Calculations on a regular Si-O bond near the interface of HfO2 on Si(001) (0.4 Å into the Si from interface 1, the upper (001) face of Si against HfO2, total charge 0, reaction: among the atoms of Si-O + HF, a step that breaks Si-O, Hf-O, O-Hf, O-H, Hf-F, Hf-O, O-Hf, Hf-O and Hf-F and forms Si-F, O-H, O-Hf, O-Hf, Hf-O, Hf-O and O-Hf) with r2SCAN+rVV10 (remark: one path at one site in one model; a more direct path may be much lower; may include a change elsewhere in the stack; not checked against measurements) yield an ETS − E(site⁰) − E(HF, gas) of 1.49 eV.
Calculations on an O vacancy near the interface of SiO2 on Si0.75Ge0.25(001) strained to Si (5.7 Å into the amorphous SiO2 from interface 1, total charge 0, reaction: Si-Si + HF → Si-F + H-Si) with RPBE (remark: one path at one site in one model; not checked against measurements) yield an ETS − E(site⁰) − E(HF, gas) of 1.85 eV and a relative energy of the final state (zero: separated neutral site and HF gas molecule) of -1.24 eV.